- Ta₃Al(211) slab (Pm3̄n, no. 223): r2SCAN meta-GGA adsorption energy of whole NH3 in r2SCAN -1.45 eV
- La₂Zn₁₇ (R3̄m, no. 166): r2SCAN meta-GGA density 7.44 g/cm³, energy above competing phases -3 meV/atom, cohesive energy 2.02 eV/atom, states at Fermi level 0.21 per eV per atom
- V₆IrGa (Pm3̄, no. 200), neutral vacancy on the vanadium sublattice: r2SCAN meta-GGA change of the net moment by a vacancy 1.02 μB
- ordered Hf₂.₅Zr₁.₅N(001) slab (C2/m, no. 12): r2SCAN meta-GGA (remark: on the HfZr side of (001)) barrier to splitting gaseous H2O in r2SCAN 0.00 eV
- B2 NiZn: r2SCAN meta-GGA shear modulus 56 GPa, Young's modulus 151 GPa
- Li₂Cd₃Cl₈ (C2/m, no. 12): r2SCAN+U, scaled to measurement energy of Mn²⁺'s emission from r2SCAN+U 1.97 eV
- Ag₃Cu₃P₂S₈ (P1, no. 1): HSE06 hybrid DFT formation energy -0.3 eV per atom
- Ca2MgPt2 (Immm): r2SCAN meta-GGA formation energy -0.9 eV per atom